{"compound": "CoNdSi3", "space_group": "#107", "method": "MACE-MPA-0 (machine-learned potential)", "mean atomic volume [Å^3/atom]": 17}
{"compound": "CoHf3Ge2", "space_group": "#62", "method": "PET-OMat-S (machine-learned potential)", "G_H [GPa]": 61.67, "Young's modulus (Voigt–Reuss–Hill average) [GPa]": 161.3, "polycrystalline Poisson's ratio ν (Hill average)": 0.308, "v_L (polycrystal) [km s⁻¹]": 4.407, "S-wave velocity of the polycrystalline material [km s⁻¹]": 2.322, "Debye temperature Θ_D from the average sound velocity [K]": 295.5}
{"compound": "PtIn2", "space_group": "Fm-3m", "system": "W substituting for Pt, 1 in 8", "method": "MS0", "density of states within about 0.4 eV of the Fermi energy [states/eV per atom]": 0.449}
{"compound": "FePd3Cu", "space_group": "C2/m", "method": "PET-OMat-S (machine-learned potential)", "formation enthalpy [eV per atom]": -0.1}
{"compound": "SrCaIrAuIn4", "space_group": "P1", "method": "DFT (LDA)", "density of states within about 0.4 eV of the Fermi energy [states/eV per atom]": 0.462}
{"compound": "TaVC2", "space_group": "#12", "system": "(100) surface plane, 12.9 Å film", "method": "DFT-r2SCAN", "density of states within about 0.2 eV of the Fermi energy [states/eV per atom]": 0.415}
{"compound": "Zr2Ti3Ge4", "space_group": "P21/c", "system": "(100) surface, 13.0 Å film", "method": "DFT-PBEsol", "surface energy γ [J/m^2]": 1.9}
{"compound": "HfTa4Si3", "space_group": "I4/mcm", "method": "PET-OMat-S (machine-learned potential)", "C44 [GPa]": 80.88, "polycrystalline Poisson's ratio ν (Hill average)": 0.271, "v_L (polycrystal) [km s⁻¹]": 5.113, "S-wave velocity of the polycrystalline material [km s⁻¹]": 2.866, "Debye temperature Θ_D from the average sound velocity [K]": 374.4}
{"compound": "BaSe2O5", "space_group": "#15", "system": "neutral O monovacancy (V_O) (site 3 of 3), 32-atom cell", "method": "r²SCAN+D3(BJ)", "mean radial displacement of the defect's first coordination shell (positive outward) [Å]": -0.512, "largest displacement of a host atom [Å]": 0.529}
{"compound": "Ni4Pt3Co2", "space_group": "#12", "method": "DFT-r2SCAN", "magnetic moment [Bohr magnetons per atom]": 0.9}
{"compound": "Mo3NbS6Se2", "space_group": "#6", "system": "Sb substituting for Se (Sb_Se) (next to 1 Mo and 2 Nb), 1 in 4", "method": "mBEEF", "remark": "doubtful: it includes the strain energy of another functional's geometry", "substitution energy [eV]": 1.6}
{"compound": "RhGeO4", "space_group": "Cmmm", "system": "(100) surface, 12.6 Å film", "method": "DFT-PBEsol", "WF [eV]": 6.5}
{"compound": "Rh3Mg2Ge2", "space_group": "#166", "system": "(10-11) surface plane, 10.9 Å film", "method": "DFT-r2SCAN", "density of states within about 0.2 eV of the Fermi energy [states/eV per atom]": 0.490}
{"compound": "Rh2Cr", "space_group": "#63", "system": "(010) surface plane, 6.8 Å film", "method": "DFT-HSE06", "density of states within about 0.2 eV of the Fermi energy [states/eV per atom]": 0.950}
{"compound": "Bi9La2Sr", "space_group": "#123", "method": "SCAN+rVV10", "density of states within about 0.4 eV of the Fermi energy [states/eV per atom]": 0.514}
{"compound": "SnV2Ti", "space_group": "#131", "method": "PET-MAD-S 1.6 (machine-learned potential)", "formation enthalpy [eV per atom]": -0.2}
{"compound": "HgCd3MgSeTe4", "space_group": "#8", "method": "DFT-r2SCAN", "m_h* (harmonic average over directions) [m₀]": 0.224, "G_H [GPa]": 13.94, "Young's modulus (Voigt–Reuss–Hill average) [GPa]": 37.58, "mixing energy relative to Cd4HgSeTe4 and Mg4HgSeTe4 in the Imm2 structure [meV/atom]": 5.606, "polycrystalline Poisson's ratio ν (Hill average)": 0.347, "v_L (polycrystal) [km s⁻¹]": 3.243}
{"compound": "Al2Ga3N2P3", "space_group": "#119", "method": "DFT-HSE06", "calculated direct band gap [eV]": 0.806, "m_h* (harmonic average over directions) [m₀]": 0.307}
{"compound": "Co9WTa2", "space_group": "#123", "system": "neutral Ta monovacancy (V_Ta), 48-atom cell", "method": "DFT-r2SCAN", "remark": "doubtful: the cells may be in different spin or electronic states, so their differences needn't come from the stated change", "density of states within about 0.4 eV of the Fermi energy [states/eV per atom]": 0.595, "net μ_spin per cell [μ_B]": 23.11}
{"compound": "chalcopyrite SnCdP2", "system": "Ag substituting for Cd (Ag_Cd), 1 in 8", "method": "SevenNet-l3i5+D3(BJ) (machine-learned potential)", "substitution energy [eV]": 0.9}
{"compound": "NaLi7O8", "space_group": "Imm2", "method": "DFT (LDA)", "remark": "doubtful: it includes the strain energy of another functional's geometry", "mixing energy relative to LiO and NaO in the P42/mnm structure [meV/atom]": 10.61}
{"compound": "ordered In0.5Ga0.5P", "space_group": "#1", "system": "Si substituting for Ga (Si_Ga) (site 2 of 2), 1 in 8", "method": "SevenNet-l3i5+D3(BJ) (machine-learned potential)", "substitution energy [eV]": 0.3}
{"compound": "Si6CGe5", "space_group": "#6", "system": "neutral Si monovacancy (V_Si) (site 2 of 6), 24-atom cell, from the pure elements", "method": "DFT-r2SCAN", "formation energy [eV]": 2.5}
{"compound": "Al2In2AsSb3", "space_group": "#6", "system": "neutral In monovacancy (V_In) (next to 4 Sb), 32-atom cell, from the pure elements", "method": "MACE-MPA-0+D3(BJ) (machine-learned potential)", "formation energy [eV]": 1.2}
{"compound": "AgPdF6", "space_group": "#2", "system": "O substituting for F (O_F) (site 1 of 6), 1 in 36", "method": "DFT-HSE06", "remark": "doubtful: the average over energy may be far from the value at the Fermi level itself, and can even change the other way", "density of states within about 0.4 eV of the Fermi energy [states/eV per atom]": 0.279}
{"compound": "L12 Rh3Ti", "system": "(111) surface plane, 6.6 Å film", "method": "DFT (LDA)", "remark": "doubtful: it includes the strain energy of another functional's geometry", "surface energy γ [J/m^2]": 2.7}
{"compound": "rhombohedral NbKO3", "space_group": "#160", "system": "Sc substituting for Nb (Sc_Nb), 1 in 7", "method": "DFT-HSE06", "calculated max. energy gap near E_F [eV]": 2.971, "calculated electronic gap between occupied and empty levels [eV]": 0.000, "highest spin magnetic moment among all atomic sites [μ_B]": 0.122}
{"compound": "TiNi4P2", "space_group": "P42/mnm", "method": "PET-OMat-S (machine-learned potential)", "lowest optical phonon frequency at Γ (imaginary shown as negative) [1/cm]": 105.9}
{"compound": "Be2GeSiAs3P", "space_group": "#1", "method": "DFT-r2SCAN", "ρ [g/cm³]": 4.140, "mean distance to the closest neighbouring atom [Å]": 2.239, "a [Å]": 5.312, "b-axis lattice constant [Å]": 5.319, "unit-cell edge length c [Å]": 6.504, "mean P–neighbor distance (4 nearest neighbors) [Å]": 2.244}
{"compound": "Ge2SbTe4", "space_group": "#2", "method": "AM05", "density of states within about 0.4 eV of the Fermi energy [states/eV per atom]": 0.353}
{"compound": "CdLiKO2", "space_group": "#12", "method": "vdW-DF-C09", "remark": "doubtful", "m_h* (harmonic average over directions) [m₀]": 2.489}
{"compound": "Al4Ir7RuTi4", "space_group": "#38", "system": "middle pair", "method": "DFT-r2SCAN", "closest separation of the Ru atom pair [Å]": 4.150}